First-principles data

compound, symmetry, theory, result
titanium telluride (Ti2Te), #63, r²SCAN, PDOS(EF) of titanium 3d orbitals per eV per atom of Ti 0.78; PDOS(EF) of tellurium 5s orbitals per eV per atom of Te 0.012; PDOS(EF) of tellurium 5p orbitals per eV per atom of Te 0.053
K3LiAuO4, C2/c, r²SCAN, PDOS(EF) of gold 5d orbitals per eV per atom of Au 1.26; PDOS(EF) of oxygen 2p orbitals per eV per atom of O 1.41
yttrium copper sulfide (Y6CuS4), #63, r²SCAN, PDOS(EF) of yttrium 4d orbitals per eV per atom of Y 0.75; PDOS(EF) of copper 3d orbitals per eV per atom of Cu 0.12; PDOS(EF) of sulfur 3p orbitals per eV per atom of S 0.071
SrAg3In3, Pmmn, r²SCAN, PDOS(EF) of strontium 4d orbitals per eV per atom of Sr 0.38; PDOS(EF) of silver 4d orbitals per eV per atom of Ag 0.045; PDOS(EF) of indium 5s orbitals per eV per atom of In 0.070; PDOS(EF) of indium 5p orbitals per eV per atom of In 0.41
Cu6GeSi, #123, r²SCAN, PDOS(EF) of copper 3d orbitals per eV per atom of Cu 0.11; PDOS(EF) of germanium 4s orbitals per eV per atom of Ge 0.12; PDOS(EF) of germanium 4p orbitals per eV per atom of Ge 0.48; PDOS(EF) of silicon 3p orbitals per eV per atom of Si 0.52
intermetallic MnFeNi14, #123, r²SCAN, PDOS(EF) of manganese 3d orbitals per eV per atom of Mn 0.26; PDOS(EF) of iron 3d orbitals per eV per atom of Fe 0.34; PDOS(EF) of nickel 3d orbitals per eV per atom of Ni 1.05
LaOs4B4, P42/n, r²SCAN, PDOS(EF) of lanthanum 5d orbitals per eV per atom of La 0.28; PDOS(EF) of lanthanum 4f orbitals per eV per atom of La 0.18; PDOS(EF) of osmium 5d orbitals per eV per atom of Os 1.13; PDOS(EF) of boron 2p orbitals per eV per atom of B 0.18
TaV3Te8, R-3m, r2SCAN+rVV10, PDOS(EF) of tantalum 5d orbitals per eV per atom of Ta 0.35; PDOS(EF) of vanadium 3d orbitals per eV per atom of V 1.34; PDOS(EF) of tellurium 5s orbitals per eV per atom of Te 0.003; PDOS(EF) of tellurium 5p orbitals per eV per atom of Te 0.21